Calculated properties

At the PBE0-D3(BJ) level, the gas-phase reaction Pd(acac)2 + HF → PdF(acac) + Hacac (acac: acetylacetonato) (remark: not checked against measurements) shows an enthalpy of reaction at 298 K of 151.2 kJ/mol and a ΔS(298 K, 1 bar) for the reaction of 76 J/(mol K).
According to r2SCAN meta-GGA, an O atom (bonded to 2 Ga and 1 Zn; 2.80 Å from the defect) at an O vacancy holding two H (charge +2; as one H on metal and a hydroxyl; the missing O was bonded to 2 In and 1 Zn; nearest metals In at 2.0 Å, Zn at 2.5 Å, Zn at 2.8 Å, Zn at 3.7 Å and Ga at 4.0 Å) in amorphous InGaZnO$_{4}$ with a low mass density of 4.75 g cm⁻³ (remark: such values missed their lab check; a learned potential made the glass; includes a lasting rearrangement of the glass) has a C_Q(¹⁷O) of 4.04 MHz and a quadrupolar asymmetry of 0.76.
According to RPBE//r2SCAN+rVV10, the etch reaction Co(s) + 2 CH3COOH(g) → Co(CH3COO)2(g) + H2(g) of bulk Co in P63/mmc (remark: only r2SCAN+rVV10 has a lab check's verdict; another spin state is close in energy) has an overall ΔE per removed atom of 1.52 eV.
At the B2GP-PLYP-D3(BJ)//ωB97X-D3(BJ) level, the reaction HOCH$_{2}$CH$_{2}$OH(g) + e⁻ → HOCH$_{2}$CH$_{2}$O(g) + H⁻(g) (parent molecule: ethylene glycol) (remark: not checked against measurements) shows a thermochemical threshold at 0 K of 3.86 eV.
At the transition-state theory on r2SCAN+rVV10 level, the etch step *IrBr2 + *Br → IrBr3(g) (the Ir is an adatom, and takes Br from the terrace) on Ir(111) with 3.9×10¹⁴ cm⁻² Br adsorbed on the terrace (1.02 nm² surface cell) (remark: not checked against measurements; a higher saddle may lie on the way; the products lie above the transition state; the saddle may be that of another motion) shows a log10(k [s⁻¹]) of the activated step at 25 °C of 9.7, a log10(k [s⁻¹]) of the activated step at 250 °C of 10.8 and a log10(k [s⁻¹]) of the activated step at 600 °C of 11.4.
According to ωB97M-V/SMD//B3LYP-D4 with 12 explicit outer waters and a learned potential's vibrations, the aqueous conversion of [Mn(C2H3O2)(H2O)4]⁺ (octahedral, sextet, ligand bound by 2 carboxyl O) to [Mn(C2H3O2)(H2O)5]⁺ (octahedral, sextet, ligand bound by 1 carboxyl O) (balanced by liquid water; ligand, in any protonation state: acetate) (remark: not checked against measurements; unsure by about 10 kJ/mol; a structure keeps a stray imaginary mode) has a standard free energy change ΔG° at 25 °C of 6.0 kJ/mol.
At the r2SCAN+rVV10 level, a surface Ti atom (bonded to 8 Si, and to F of the adsorbate; 0.1 Å above the adsorbate-free surface's top heavy atom) beside adsorbed atomic F on clean C54-TiSi$_{2}$(001) (surface coverage 0.64 nm⁻²) (remark: the thin slab distorts; the surface is metastable, as it has a lower form) shows a shortest Ti–Si bond of 2.65 Å, a length of the longest titanium–silicon bond of 2.97 Å and an interatomic distance of the Ti-F bond (substrate to adsorbate) of 1.80 Å.
According to r2SCAN+rVV10, the band of the Ge-H stretch of GeH bonded to three Ge (3 modes per cell) at the reacting site after the step H2S(g) → SH* + H* (at two bonded surface atoms (bare Ge and bare Ge)) on otherwise H-passivated (110) surface of Ge (cell area 1.4 nm²) (remark: the product may have lower forms) has a lowest harmonic normal-mode frequency within the band of 2037 cm^-1 and a highest harmonic frequency in the band of 2081 cm^-1.
At the r2SCAN+rVV10 level, the reaction Si-O + H2O → Si-OH + H-O of one molecule with one Si-O bond in amorphous SiOCN with 11 at.% H (Si$_{40}$O$_{40}$N$_{18}$C$_{10}$H$_{14}$ model) (initial state with the molecule beside one typical 1.62 Å bond, which joins the target Si (neighbors: 3 O, 1 N) to the leaving O (neighbors: 2 Si, bond angle 120°)) (remark: the glass is a bond-switching model) shows a distance between the attacked Si and the leaving O of 1.62 Å, a separation between the Si under attack and the incoming molecule's O of 6.29 Å, a distance between the attacking molecule's oxygen and the transferring hydrogen of 0.97 Å and an O(leaving)–H(transferred) distance of 5.27 Å.
At the r2SCAN with HSE06 band edges level, a Cl interstitial in rutile titanium(IV) oxide in P4$_{2}$/mnm, tetragonal (best-case growth conditions for incorporation, μ_Cl = -1.2 eV with the elemental standard state as zero) (remark: a lower state may be missing; not checked against measurements) shows a defect formation energy at the valence band maximum (q = 0) of 6.77 eV.
According to HSE06 on r2SCAN geometries, an O vacancy holding one H (charge 0; as H on metal; the missing O was bonded to 2 Ga and 1 Zn; nearest metals Ga at 1.8 Å, Ga at 1.9 Å, Zn at 2.6 Å, Ga at 3.5 Å and Zn at 3.6 Å) in In-Ga-Zn oxide (amorphous, 1:3:2 metal atomic ratio) (remark: not checked against measurements; a learned potential made the glass; this form is never the stable one in HSE06) has a square root of the second central moment of the full EPR spectrum due to In, Ga and H hyperfine interactions of 50.6 mT, a standard deviation of the full EPR spectrum due to In, Ga and H hyperfine splittings excluding the largest-contributing nucleus of 35.7 mT and an effective fraction of the ~170-atom cell over which the spin is delocalised (participation ratio) of 0.045.
At the DFT (PBEsol) level, anatase TiO$_{2}$ with 1 Ti replaced by C in a supercell of 8 formula units (stress-free, space group P1, the ideal anatase cell's axes a ≤ b, single domain at 0 K and fixed strain) (remark: the same calculation in r2SCAN+rVV10 missed its lab check; the cell is polar, so this may be a frozen ferroelectric's response) shows a minimum principal static relative permittivity of 22.0, a principal static dielectric constant ε$_{2}$ (ε$_{1}$ ≤ ε$_{2}$ ≤ ε$_{3}$) of 37.4 and a largest eigenvalue of the static dielectric tensor of 44.7.